| Compound | Space group | Case | experimental value | Functional | Remark | Result |
|---|---|---|---|---|---|---|
| orthorhombic Nb1 Si2 V1 | No. 47 | - | - | PET-MAD-S 1.6 (machine-learned potential) | - | Voigt–Reuss–Hill shear modulus 66.78 GPa; Hill Young's modulus EH 175.2 GPa; isotropic Poisson ratio (VRH) 0.312; longitudinal sound speed in the polycrystalline material 6.509 km s⁻¹; polycrystalline transverse sound velocity 3.405 km s⁻¹; θD^el 465.9 K |
| fluorite-type purple plague | - | - | - | PET-MAD-S 1.6 (machine-learned potential) | - | Voigt–Reuss–Hill shear modulus 38.60 GPa; Hill Young's modulus EH 102.8 GPa; single-crystal elastic constant C11 134.6 GPa; single-crystal elastic constant C12 84.98 GPa; single-crystal elastic constant C44 51.88 GPa; isotropic Poisson ratio (VRH) 0.331 |
| CuAu-ordered Ga0.5Al0.5As | No. 115 | - | - | PBE | - | Voigt–Reuss–Hill shear modulus 40.28 GPa; Hill Young's modulus EH 99.96 GPa; isotropic Poisson ratio (VRH) 0.241; empirically estimated Vickers hardness 6.083 GPa; longitudinal sound speed in the polycrystalline material 5.222 km s⁻¹ |
| trigonal Co2 Cu1 | No. 164 | - | - | EAM (force field) | - | Voigt–Reuss–Hill shear modulus 60.89 GPa; Hill Young's modulus EH 161.0 GPa; single-crystal elastic constant C11 261.6 GPa; single-crystal elastic constant C12 111.3 GPa; single-crystal elastic constant C13 84.10 GPa; single-crystal elastic constant C33 276.7 GPa |
| monoclinic Ag1 Cd2 In1 Se4 | No. 8 | - | - | MACE-MPA-0 (machine-learned potential) | - | Voigt–Reuss–Hill shear modulus 11.71 GPa; Hill Young's modulus EH 31.90 GPa |
| AlSb | F-43m | on the lattice of GaSb | unstrained AlSb (ZnS type, F-43m): C11 89.4 GPa (single crystal, adiabatic); unstrained AlSb (sphalerite, F-43m): C44 41.55 GPa (300 K, ultrasonic wave propagation); unstrained AlSb (zinc blende, F-43m): C12 43.41 GPa (300 K); unstrained AlSb (zincblende, F-43m): shear modulus 31.1 GPa (isotropic polycrystal average), Young's modulus 79.4 GPa (isotropic polycrystal average) | PBEsol | - | Voigt–Reuss–Hill shear modulus 29.27 GPa; Hill Young's modulus EH 75.12 GPa; single-crystal elastic constant C11 84.48 GPa; single-crystal elastic constant C12 44.30 GPa; single-crystal elastic constant C44 37.67 GPa |
| trigonal Ce1 Cu1 Ge1 H1 | No. 164 | on the lattice of CeCuSnH | - | PBE | - | Voigt–Reuss–Hill shear modulus 41.54 GPa; Hill Young's modulus EH 95.02 GPa; single-crystal elastic constant C11 112.4 GPa; single-crystal elastic constant C12 15.67 GPa; single-crystal elastic constant C13 20.16 GPa |
| tetragonal Co1 Mn2 Ni12 Pd1 | No. 139 | - | - | PET-OMat-S (machine-learned potential) | - | Voigt–Reuss–Hill shear modulus 86.00 GPa; Hill Young's modulus EH 222.9 GPa; single-crystal elastic constant C11 324.2 GPa; single-crystal elastic constant C12 77.35 GPa; single-crystal elastic constant C13 147.6 GPa; single-crystal elastic constant C33 244.9 GPa |
| hexagonal C5 W4 Zr1 | No. 187 | - | - | MACE-MPA-0 (machine-learned potential) | - | Voigt–Reuss–Hill shear modulus 187.5 GPa; Hill Young's modulus EH 487.2 GPa; single-crystal elastic constant C11 696.8 GPa; single-crystal elastic constant C12 259.1 GPa; single-crystal elastic constant C13 251.3 GPa; single-crystal elastic constant C33 729.7 GPa |
| Ta4NbMoC2N4 | P3m1 | - | - | MACE-MPA-0 (machine-learned potential) | - | Voigt–Reuss–Hill shear modulus 115.0 GPa; Hill Young's modulus EH 309.8 GPa; single-crystal elastic constant C11 564.7 GPa; single-crystal elastic constant C12 257.6 GPa; single-crystal elastic constant C13 199.0 GPa; single-crystal elastic constant C33 606.6 GPa |
| cubic O1 S1 Sn1 | No. 198 | - | - | PBEsol | - | Voigt–Reuss–Hill shear modulus 19.17 GPa; Hill Young's modulus EH 54.30 GPa; single-crystal elastic constant C11 134.3 GPa; single-crystal elastic constant C12 95.37 GPa; single-crystal elastic constant C44 18.98 GPa |
| trigonal Au2 La2 Mg1 Sn1 | No. 156 | - | - | PET-OMat-S (machine-learned potential) | - | Voigt–Reuss–Hill shear modulus 14.60 GPa; Hill Young's modulus EH 40.32 GPa; single-crystal elastic constant C11 87.26 GPa; single-crystal elastic constant C12 70.87 GPa; single-crystal elastic constant C13 40.15 GPa; single-crystal elastic constant C33 59.69 GPa |
| cubic mercury telluride | No. 216 | - | shear modulus 14.6 GPa (290 K, Hill average from single-crystal stiffnesses), Young's modulus 39.4 GPa (290 K, Hill average from single-crystal stiffnesses), Poisson's ratio 0.35 (290 K, Hill average from single-crystal stiffnesses), longitudinal speed of sound 2.76 km/s (298 K) | Stillinger-Weber (force field) | - | Voigt–Reuss–Hill shear modulus 14.42 GPa; Hill Young's modulus EH 38.85 GPa; energy difference ΔE with respect to the wurtzite phase 0.00 meV/atom; isotropic Poisson ratio (VRH) 0.347; longitudinal sound speed in the polycrystalline material 2.759 km s⁻¹; polycrystalline transverse sound velocity 1.336 km s⁻¹ |
| trigonal lanthanum yttrium oxide | No. 156 | - | - | r2SCAN | - | Voigt–Reuss–Hill shear modulus 37.78 GPa; Hill Young's modulus EH 103.5 GPa; single-crystal elastic constant C11 222.4 GPa; single-crystal elastic constant C12 143.4 GPa; single-crystal elastic constant C13 89.12 GPa |
| zinc-blende Si0.5Ge0.5 | - | - | - | LDA | - | Voigt–Reuss–Hill shear modulus 62.59 GPa; Hill Young's modulus EH 151.1 GPa; total energy with respect to the Pmc21 structure 7.46 meV/atom |
| rhombohedral F1 N1 Pb1 Sr1 | No. 160 | - | - | SevenNet-0 (machine-learned potential) | doubtful: it relaxed to a cell whose proportions differ from the given one's by over 8% | Voigt–Reuss–Hill shear modulus 5.13 GPa; Hill Young's modulus EH 13.89 GPa; single-crystal elastic constant C11 56.72 GPa; single-crystal elastic constant C12 35.00 GPa; single-crystal elastic constant C13 2.84 GPa; single-crystal elastic constant C33 10.00 GPa |